DFT results

## Hf₄Co₄Ge₇ in I4/mmm, #139
DFT (PBE) results
lattice constant a: 13.20 Å
lattice constant c: 5.209 Å
density: 10.67 g/cm³
mean distance to the nearest neighbour: 2.534 Å
shortest distance from Ge to its first shell of neighbours: 2.432 Å
longest distance from Ge to its first shell of neighbours: 3.142 Å